Simulation summary

An ordered monolayer of the alkene C8H3F5 (Ge-H* + R-CH=CH2 → Ge-CH2CH2R*, R = pentafluorophenyl) on Ge(100)-(2×1), with one H on each dimer atom (3.13 molecules per nm², 2 per cell) was studied in r2SCAN+rVV10 on rev-vdW-DF2 geometries (remark: not checked against measurements), where its SAM formation energy per molecule vs the unfunctionalized surface and gas-phase precursor (negative if exothermic) equals -1.74 eV.

Al substituting for Si paired with a vacant Si site (AlSi–VSi) in 4H-SiC (hexagonal and quasi-cubic Si sites, net spin 1 μB at charge 0 and 2 μB at charge -1, metastable configuration at charge 0) was studied in r2SCAN (remark: the same atoms are lower as another defect; may be a broken-symmetry spin state; the spin is unsure; the pair isn't bound at some charges; this method missed its lab check), where its (0/-) acceptor level above the valence band equals 0.33 eV and its (0/-) acceptor level below the conduction band equals 2.28 eV.

A C atom (bonded to 3 H and C; one of 3 alike) of intact adsorbed tBuOH on bare Cu(111) (coverage 1.14 per nm²) was studied in PBEsol ΔSCF on r2SCAN+rVV10 geometries (remark: not checked against measurements; the hole is probably overscreened in this small cell), where its core-level C 1s binding-energy shift (relative to C bonded to 3 H and C in gaseous tBuOH, after adding the adsorbate-free surface's work function) equals -0.80 eV.

Within HSE06, V_O + 2 H near the m-HfO2(001)/a-SiO2 interface (distance to interface 1 = 0.2 Å, in m-HfO2) (remark: one site in one model; the passivant doesn't stay bonded at the defect) is found to have an integrated spin density in charge state +3 of 1 Bohr magnetons and a maximum Hirshfeld spin moment on a single atom (Si), charge state +3 of 0.57 Bohr magnetons.

Within harmonic transition-state theory on r2SCAN+rVV10//rev-vdW-DF2, the reaction CH2NH* → CH2N* + H* on Co/Si-terminated CoSi2(110) (remark: the same calculation in rev-vdW-DF2 missed its lab check on barriers) is found to have a log10 of the forward rate coefficient in s⁻¹ at 200 °C of 1.1, a log10 of the forward rate coefficient in s⁻¹ at 300 °C of 3.2, a log10 of the forward rate coefficient in s⁻¹ at 400 °C of 4.6, a log10 k_b (s⁻¹ per site, unit coverages) at 300 °C of 4.8 and a log10 of the reactive sticking probability at 300 °C of 0.0.

Within PBEsol, the band of the symmetric Si-Cl stretch of Cl bonded to Si (mixed with the Si-Si stretch of Si bonded to three Cl and Si; the highest in wavenumber of 3 such; one mode per cell) at the reacting site after the step O-H* + Si2Cl6 → O-Si(SiCl3)Cl2* + HCl (SiCl3 = trichlorosilyl) on amorphous InGaZnO4 with 6.9 OH/nm² (1.2 nm² supercell) (remark: such values missed their lab check in r2SCAN+rVV10; one small patch, and a learned potential made the glass; the product may have lower forms) is found to have an ω_harm of 594 cm^-1.

Ag substituting for Nb (AgNb) in NbC in Fm-3m (rich limits from the elemental reference phases or the onset of spontaneous vacancy formation, neglecting secondary compound phases) was studied in r2SCAN (remark: not checked against measurements), where its solution energy of Ag under Nb-rich conditions, relative to bulk Ag equals 4.52 eV and its solution energy of Ag under C-rich conditions, relative to bulk Ag equals 4.46 eV.

The reaction Ga-O + NH3 → Ga-NH2 + H-O of one molecule with one Ga-O bond in amorphous Ga2O3 (at one 2.01 Å bond picked as typical, with the attacked Ga bonded to 6 O, and the leaving O to 3 Ga at angles of 112° and 136° to the bond) was studied in PBE0-D3(BJ) on r2SCAN+rVV10 geometries (remark: a learned potential made the glass), where its calculated band gap at Γ of the host cell before the molecule is added equals 4.58 eV, its calculated supercell band gap at Γ with the unreacted molecule nearby equals 4.51 eV and its calculated HOMO–LUMO gap of the product cell at Γ equals 4.28 eV.

substitutional carbon on the inner nitrogen sublattice of a free-standing WSi2N4 monolayer was studied in dielectric-dependent range-separated hybrid r2SCAN, where its thermodynamically stable charge state with the Fermi level at mid-gap equals -1 e, its maximum stable charge state equals 0.00 e and its minimum stable charge state equals -1 e.

a Ga vacancy near the HfO2/GaN(0001) interface (3.5 Å into the GaN from interface 1 (Ga-face (0001) GaN against HfO2), site bonded to 4 N) was studied in r2SCAN (remark: one site in one model; a metastable level in HSE06; the same calculation in HSE06 missed its lab check), where its -1/-2 trap level above the GaN valence band edge equals 1.05 eV.

The reaction Si-CH3 + CH3OH → Si-OCH3 + CH4 of one molecule with one Si-CH3 bond in a-SiC:H (42 at.% H, Si40C44H60) (bond length 1.87 Å, one bond selected for a low transition-state energy, attacked Si (CN: 1 H, 3 C), leaving C (CN: 3 H, 1 Si) at 107°, 112° and 114° to the Si–C bond) was studied in PBE0-D3(BJ) on r2SCAN+rVV10 geometries (remark: barely checked against measurements; the glass is a bond-switching model; probably about 0.2 eV too low, to judge by coupled cluster on molecules), where its ΔE‡ (relative to the separated gas molecule and glass) equals 1.74 eV and its activation energy relative to the molecule's lowest-energy state next to the bond equals 1.86 eV.

the gas-phase ligand exchange Cu(P(CH3)3)(acac) + BH3 → CuH(P(CH3)3) + BH2OC(CH3)(CHC(CH3)(O)) (acac: acetylacetonate) was studied in PW6B95-D3(BJ)//ωB97X-D3(BJ) (remark: not checked against measurements), where its H(TS) − H(separated reactants) at 298 K on the singlet (S = 0) surface equals 8.3 kJ/mol.

Within r2SCAN, GaP in F-43m (fully relaxed (111)[1-10] shear deformation) is found to have a normal strain ε_n across the shear plane at γ = 1.4% of 0.0 %, a normal strain ε_n across the shear plane at γ = 3.5% of 0.0 %, a normal strain ε_n across the shear plane at γ = 7% of 0.1 %, a normal strain ε_n across the shear plane at γ = 10.5% of 0.2 %, a normal strain ε_n across the shear plane at γ = 14% of 0.3 % and a normal strain ε_n across the shear plane at γ = 17.5% of 0.3 %.

C substituting for O paired with Ti substituting for Hf (CO–TiHf) in monoclinic HfO2 in P2_1/c (charge +1, spin 1/2, on the O site with 3 Hf at a mean 2.08 Å, about C1 symmetry, nucleus: Hf with 6 O at 2.04 to 2.24 Å and 1 C at 2.36 Å, 2.36 Å from the atom with the most spin) was studied in DD-PBE0 on HSE06 geometries (remark: this charge is never the stable one), where its Voronoi spin population of the atom equals 0.013 electrons.

Ni(NO) adsorbed on Al-terminated NiAl(100) was studied in rev-vdW-DF2 (remark: some starts fell apart, so it may be short-lived), where its d_min(Ni–Al), adsorbate Ni to surface Al equals 2.36 Å, its shortest nickel-nickel bond from adsorbate to surface equals 2.66 Å, its adsorbate Ni–N bond length equals 1.66 Å and its adsorbate N–O bond length equals 1.17 Å.

Within harmonic transition-state theory on optB88-vdW//rev-vdW-DF2, the reaction Rh(EtCp)* + O* → Rh(cyclo[C(CHCH3)CHCHCHCH])* + OH* on Rh(100) (remark: the same calculation in rev-vdW-DF2 missed its lab check on barriers; an adsorbate's ring lies on the surface, and has nearly left its metal; the barrier may be too low, as DFT didn't follow the whole path) is found to have a log10 k_b (s⁻¹ per site, unit coverages) at 300 °C of 1.2.

the gas-phase ion-pair formation e⁻ + TeH(NEt2) → TeH⁻ + NEt2⁺ (rearranged) + e⁻ was studied in B2GP-PLYP-D3(BJ)//ωB97X-D3(BJ) (remark: not checked against measurements), where its thermodynamic threshold energy at 0 K equals 4.78 eV.

A Ga atom (bonded to 3 C, and to 3 Co of the surface) of intact adsorbed GaEt3 on adsorbate-free Co (0001) facet (coverage 1.19 × 10¹⁴ cm⁻²) was studied in r2SCAN+rVV10 (remark: at best metastable, as a reacted form is lower), where its minimum Ga–C bond length equals 2.00 Å, its maximum Ga–C bond length equals 2.05 Å, its shortest Ga(adsorbate)–Co(surface) bond length equals 2.56 Å, its d_max(Ga–Co) to the surface equals 2.58 Å and its height h above the top non-H atom of the adsorbate-free slab equals 2.2 Å.

near-interfacial In_i defect in an a-HfO2/a-In3GaZn2O8 stack (1.0 Å into the amorphous HfO2 from interface 1, bonded to 4 O at charge +3, bonded to 1 In + 3 O at charge +1) was studied in HSE06 (remark: one site in one model), where its integrated spin density in charge state +2 equals 1 Bohr magnetons, its nearest-neighbor distance of the In atom, to O, charge state +2 equals 2.019 Å, its net atomic charge on the In atom from IAO population analysis, charge state +2 equals 0.86 e and its maximum Hirshfeld spin moment on a single atom (In), charge state +2 equals 0.39 Bohr magnetons.

ZnSe (F-43m) with In replacing 1.56% of the Zn atoms (3.4×10²⁰ cm⁻³) (neutral dopants in a periodic supercell, undoped r2SCAN lattice parameters, without SOC) was studied in r2SCAN (remark: not checked against measurements), where its penetration of the Fermi level into the rigid conduction band of the undoped host filled with as many electrons equals 0.876 eV and its Fermi-level DOS of the undoped crystal in the rigid-band approximation (RBA) at the same electron density n equals 8.8e+20 per eV per cm³.

a free-standing (0001) film of 6 cation layers cut from wurtzite (P63mc) ZnO (2×2 cell, with 1 × (F⁻ added on the positive face and H⁺ added on the negative face) per 36 Å² cell) was studied in LDA on r2SCAN+rVV10 geometries (remark: not checked against measurements; unsure, as the film's gap is nearly or fully closed in r2SCAN+rVV10; includes the effect of the field from its faces' net charge), where its surface excess energy per unit area relative to the parent crystal and gaseous HF at 0 K, averaged over both sides equals 0.882 J/m^2 and its E_rel (refs. bulk P63mc WZ and free HF, 0 K) equals 165.9 meV per cation.

Within HSE06, a vacant Al site paired with H at an interstitial site (Va_Al–H_i) in theta-Al2O3 (charge +1, spin 3/2, on the Al site with 4 O at a mean 1.77 Å, about Cs symmetry, nucleus: Al with 6 O at 1.84 to 1.96 Å, part of the defect, 3.49 Å from the atom with the most spin) (remark: the isotropic part lacks core polarization) is found to have an isotropic hyperfine parameter a for ²⁷Al of -20.3 MHz and an axial part b of the aluminum-27 hyperfine interaction (A∥ = A_iso + 2b) of 0.41 MHz.

Within PBEsol + non-self-consistent spin-orbit coupling on rescaled r2SCAN geometries, an isolated 1.49 nm thick (11-20) slab of Al3Ir in P6_3/mmc (at 300 K, for charge transport in the [0001] direction in a slab of 7 atomic planes) (remark: not checked against measurements) is found to have a Sharvin conductance per width G_Sh/W at a Fermi-level offset of -0.2 eV of 3.76 G₀/nm, a Sharvin conductance per width G_Sh/W at a Fermi-level offset of -0.1 eV of 3.82 G₀/nm, a Sharvin conductance per width G_Sh/W at a Fermi-level offset of +0.1 eV of 3.69 G₀/nm and a Sharvin conductance per width G_Sh/W at a Fermi-level offset of +0.2 eV of 4.33 G₀/nm.

An ordered monolayer of the carboxylic acid C5H10O2 (R-COOH → RCOO* + ½ H2, R = butyl) on Ir(111) (clean surface) (molecules packed at 3.93 per nm², 1 to a cell) was studied in rev-vdW-DF2, where its number of gauche defects in the tails equals 0 per cell, its average number of bonds between adsorbate and surface, N_b equals 2 per molecule and its average O(molecule)–Ir(surface) bond distance equals 2.12 Å.

A Cl atom (in Cl3V; bonded to V) of the adsorbed product of the step O-H* + VCl4 → O-VCl3* + HCl on α-cristobalite SiO2(101) with 4.9 Q³ silanols/nm² (coverage 0.61 × 10¹⁴ cm⁻²) was studied in HSE06 ΔSCF on r2SCAN+rVV10 geometries (remark: not checked against measurements; the product may have lower forms), where its ΔBE(Cl 2p3/2) vs. Cl bonded to H in HCl(g) equals -3.16 eV.

An O atom (bonded to 3 Ga; 3.73 Å from the defect) at interstitial H (charge +1; as a hydroxyl; nearest metals Ga at 2.4 Å, Zn at 2.5 Å, Zn at 2.5 Å, Ga at 2.6 Å and Ga at 2.8 Å) in amorphous Ga-Zn oxide (Ga:Zn = 5:1) was studied in r2SCAN (remark: such values missed their lab check; a learned potential made the glass), where its C_Q (e²qQ/h) of ¹⁷O equals 5.27 MHz and its EFG asymmetry parameter η equals 0.57.

Within r2SCAN+rVV10, layered hexagonal (held flat) GaN with Ca on 16.7% of the cation sites and Si on 16.7% of the cation sites (clamped to the wurtzite phase's (0001) plane at -2% biaxial strain, one quasi-random Ga32Ca8Si8N48 cell) (remark: not checked against measurements) is found to have an a of 3.169 Å and a unit-cell dimension along the c axis of 5.770 Å.

Au substituting for Zn (AuZn) in zinc-blende ZnS in F-43m (spin state with total moment 2 μB for defect charge +1 and 1 μB for defect charge 0) was studied in HSE06, where its (+/0) donor level above the valence band equals 0.23 eV and its (+/0) donor level below the conduction band equals 3.14 eV.

Nb in Im-3m (fully relaxed (110)[001] shear deformation) was studied in PBEsol (remark: not checked against measurements; in r2SCAN an instability sets in before the peak), where its shear strain (engineering) at peak stress equals 38.5 %.

Co substituting for Hf (CoHf) in ordered Hf0.5Zr0.5O2 in Pc (polar orthorhombic phase, Hf and Zr in alternate (001) planes, charge -1, spin 2, about C1 symmetry, nucleus: O with 1 Hf at 2.10 Å, 2 Zr at 2.11 to 2.23 Å and 1 Co at 2.22 Å, 2.22 Å from the atom with the most spin) was studied in PBEsol on HSE06 geometries, where its isotropic part of the ¹⁷O hyperfine tensor equals -9.35 MHz, its ¹⁷O anisotropic hfi parameter (A∥ − a)/2 equals -3.62 MHz, its oxygen-17 quadrupole coupling constant (QCC) equals -1.03 MHz and its Voronoi spin population of the atom equals 0.087 electrons.

a Si dangling bond (backed by two Si and one Ge) near the interface of HfO2/SiO2 on Si0.5Ge0.5(001) strained to Si (0.6 Å into the Si0.5Ge0.5 from interface 4, the lower (001) face of Si0.5Ge0.5 against SiO2, total charge +1, reaction: Si-H + H in a bond of the channel → bare Si + H2) was studied in HSE06 (remark: one path at one site in one model; this method missed its lab check), where its initial state energy (E_IS) with respect to the isolated neutral DB, gaseous H2 and a hole at the Si0.5Ge0.5 valence band edge equals 0.23 eV, its transition-state energy relative to an isolated neutral dangling bond, gas-phase H2 and a hole at the valence-band maximum of Si0.5Ge0.5 equals 0.96 eV and its final-state energy relative to the isolated neutral dangling bond, gas-phase H2 and a hole at the Si0.5Ge0.5 VBM equals 0.62 eV.

Li at an interstitial site (Li_i) in PbZrO3 in Pbam was studied in DD-RSH-CAM (remark: the carriers may be the host's own; a lower state may be missing; a further charge may be stable; this method missed its lab check), where its sole stable charge state equals 1 e.